Computed values

compound & symmetry & case & theory & remark & result \\
\hline
Ba2MoWO6 & Fm-3m & - & MACE-MPA-0 (machine-learned potential) & - & bulk modulus 141 GPa \\
LaScO3 (lanthanum scandate) & Imma & - & RPA@r2SCAN & - & formation energy -3.8 eV per atom \\
Al3Fe5 & Cmmm & +1.5% uniaxial strain along [001] & DFT-PBEsol & - & longest distance from Fe to its first shell of neighbours 2.905 Å; mean transverse strain -0.347 % \\
PtTl2F6 & P-3m1 & - & DFT (LDA) & - & volume 15 Å³ per atom \\
BiOSc3 & Pm-3m & - & LAK & - & formation energy -1.3 eV per atom \\
As2GaIn5Sb4 & Pm & -0.5% uniaxial strain along [010] & DFT-r2SCAN & - & longest distance from Sb to its first shell of neighbours 3.136 Å; mean transverse strain 0.160 % \\
ClGdLa2O4 & P4/mmm & - & DFT-PBEsol & - & lowest optical phonon at the zone centre (negative if imaginary) 19.73 cm⁻¹ \\
Ba2In3GaO8 & P3 & - & DFT-r2SCAN & - & formation energy -2.1 eV per atom \\
orthorhombic tridymite (silica) & C2221 & +1.6% biaxial strain in the (010) plane & DFT-PBEsol & - & energy relative to the unstrained cell 0.610 meV/atom; mean in-plane stress, positive in tension 0.478 GPa \\
Au4In3Sb & Pmmm & - & DFT-r2SCAN & - & density of states within about 0.4 eV of the Fermi level 0.400 states/eV per atom \\
Ag3MgNi3Sc5 & Imm2 & - & DFT-r2SCAN & - & density 5.904 g/cm³; mean distance to the nearest neighbour 2.756 Å; lattice constant a 4.614 Å; lattice constant b 13.93 Å; lattice constant c 6.552 Å; mean distance from the Ag site to its 14 nearest neighbours 3.025 Å \\
AsO4Ta & P-4m2 & - & DFT-r2SCAN & doubtful & hole mass (harmonic mean over directions) 0.726 m_e \\
C14H14N4O6 & P-1 & at 3 GPa & r2SCAN+rVV10 & - & calculated smallest direct gap 2.311 eV \\
AgLa4Ni8PtSb6 & I-42m & - & DFT-PBEsol & - & formation energy -0.7 eV per atom \\
STe5Zr4 & C2/m & - & PET-OMAD-S (machine-learned potential) & - & shear modulus (Hill average) 37.30 GPa; Young's modulus (Hill average) 91.66 GPa; Poisson's ratio (Hill average) 0.229; longitudinal speed of sound in a polycrystal 3.955 km/s; transverse speed of sound in a polycrystal 2.346 km/s; elastic Debye temperature 263.3 K \\
SrMg2As2O8 & P-3 & - & DFT-r2SCAN & doubtful & hole mass (harmonic mean over directions) 7.706 m_e \\
As4La5Sb & I4/mmm & -0.75% biaxial strain in the (001) plane & SCAN & - & density of states within about 0.2 eV of the Fermi level 0.055 states/eV per atom \\
C5FeO5 & C2/c & +2% biaxial strain in the (001) plane & vdW-DF-cx & - & calculated smallest direct gap 3.694 eV \\
As3KMg4 & R-3m & - & MS2 & doubtful & mean electron effective mass 0.17 electron masses \\
Ga2SeSi & I-42d & +4.5% shear strain between [100] and [001] & r2SCAN+D3(BJ) & - & onset of strong absorption (10 per μm) 2.022 eV; reflectance at 589 nm 40.99 %; refractive index at 589 nm 4.450; extinction coefficient at 589 nm 0.682; refractive index at 193 nm 1.313; extinction coefficient at 193 nm 2.559 \\
Ba2La2O5 & P21/c & - & DFT-HSE06 & - & calculated band gap 5.4 eV \\
Al3CoIrNiZr3 & P-6 & +1.2% biaxial strain in the (0001) plane & DFT-PBEsol & - & calculated band gap 0.0 eV \\
AuScSe2 & P3m1 & - & DFT-HSE06 & - & calculated band gap 1.7 eV \\
Cu3F7Fe & Cmmm & - & PET-OMat-S (machine-learned potential) & - & lowest optical phonon at the zone centre (negative if imaginary) -98.90 cm⁻¹ \\